DFT results

A lead-for-tantalum substitution (Pb_Ta) in Ta2Si (space group I4/mcm) (1 in 16) was studied in optB86b-vdW, where its density of states within about 0.4 eV of the Fermi energy equals 0.589 states/eV per atom.